{"formula": "rutile GeO2", "sg": "P42/mnm", "case": "gap: G0W0, wavelength: 589, thickness: 500", "xc": "r²SCAN", "calculated EP at the smallest direct gap [eV]": 0.00}
{"formula": "Al4SiC4", "sg": "Pnma", "case": "gap: HSE06, wavelength: 589, thickness: 500", "xc": "r²SCAN", "calculated EP at the smallest direct gap [eV]": 0.00}
{"formula": "CaSiO3-walstromite", "case": "gap: HSE06, wavelength: 589, thickness: 500", "xc": "r²SCAN", "calculated EP at the smallest direct gap [eV]": 0.08}
{"formula": "spinel Ni2GeO4", "case": "gap: HSE06, wavelength: 589, thickness: 500", "xc": "r2SCAN+U", "calculated EP at the smallest direct gap [eV]": 0.00}
{"formula": "BaCa2MgSi2O8", "sg": "P-3", "case": "gap: HSE06, wavelength: 193, thickness: 500", "xc": "r²SCAN", "calculated EP at the smallest direct gap [eV]": 2.62}
{"formula": "Cu2SiS3", "sg": "P21/c", "case": "gap: G0W0, wavelength: 589, thickness: 500", "xc": "r²SCAN", "calculated EP at the smallest direct gap [eV]": 0.04}
{"formula": "Sr2TeF2", "sg": "P-3m1", "case": "gap: HSE06, wavelength: 589, thickness: 500", "xc": "r²SCAN", "calculated EP at the smallest direct gap [eV]": 0.19}
{"formula": "C14H12O3N4", "sg": "P2_1", "case": "gap: HSE06, wavelength: 589, thickness: 500", "xc": "r2SCAN+D4", "calculated EP at the smallest direct gap [eV]": 0.19}
{"formula": "ordered Hg0.75Zn0.25S", "sg": "P-43m", "case": "gap: HSE06, wavelength: 589, thickness: 500", "xc": "r2SCAN+rVV10", "calculated EP at the smallest direct gap [eV]": 7.63}
{"formula": "SrV2O5", "sg": "Pmmn", "case": "gap: HSE06, wavelength: 589, thickness: 500", "xc": "r2SCAN+U", "calculated EP at the smallest direct gap [eV]": 0.00}
{"formula": "scheelite-type BaMoO4", "sg": "I41/a", "case": "gap: HSE06, wavelength: 589, thickness: 500", "xc": "r2SCAN+U", "calculated EP at the smallest direct gap [eV]": 0.00}